formula  case  functional  remark  result
HfSe<sub>2</sub>-supported ZrSSe layer (S-Zr-Se bottom to top) under the AbC AbC → AbC BcA sliding transition  bottom-up stacking notation, uppercase anions, strained into a commensurate 1×1 cell  DFT (LDA)  not checked against measurements; rough, as the gap is nearly or fully closed  change in the electrostatic potential jump, upper minus lower vacuum -58.2 mV; switchable 2D polarisation (half the magnitude of the change in vertical dipole per unit area) 0.257 pC/m; sliding energy barrier from AbC AbC stacking 43.17 meV per unit cell; area-normalized sliding barrier from AbC AbC stacking 3.710 meV/Å²; E<sub>b</sub> for sliding from AbC BcA stacking 0.64 meV per unit cell; ideal interlayer shear strength for sliding from AbC AbC stacking 603 MPa
bilayer of α-In2Se3-type In2Te3 (fourfold side down) sliding from AbBcA BcCaB to AbBcA CaAbC stacking  site letters run upward through the stack, cations lowercase and anions uppercase  HSE06-D3(BJ) on r2SCAN+rVV10 geometries  not checked against measurements; a layer's own planes slip at some shifts, so it may keep its form only by symmetry  change in the electrostatic potential jump, upper minus lower vacuum -10.4 mV; switchable 2D polarisation (half the magnitude of the change in vertical dipole per unit area) 0.046 pC/m
α-In<sub>2</sub>Se<sub>3</sub>-structured In<sub>2</sub>S<sub>3</sub> bilayer, face to face through the fourfold sides, AcBbA BcCaB → AcBbA CaAbC sliding  biaxial strain ε = +2%, site order: bottom to top, uppercase = anion  HSE06-D3(BJ) on r2SCAN+rVV10 geometries  not checked against measurements; a layer's own planes slip at some shifts, so it may keep its form only by symmetry  change in the electrostatic potential jump, upper minus lower vacuum -83.7 mV; switchable 2D polarisation (half the magnitude of the change in vertical dipole per unit area) 0.371 pC/m
parallel bilayer of CdI2-type ZnBr2 on GaSe sliding from AbbA BcA to AbbA CaB stacking  bottom-up stacking notation, uppercase anions, strained into a commensurate 1×1 cell  HSE06-D3(BJ) on r2SCAN+rVV10 geometries  not checked against measurements  change in the electrostatic potential jump, upper minus lower vacuum 15.3 mV; switchable 2D polarisation (half the magnitude of the change in vertical dipole per unit area) 0.068 pC/m